First-principles data

- ordered Mg0.25Cd0.75S0.5Te0.25Se0.25 (Cm): DFT-HSE06 (remark: doubtful: it includes the strain energy of another functional's geometry) E_mix (ref. MgCd3S2Se2 and MgCd3S2Te2, both Fmm2) 1.862 meV atom⁻¹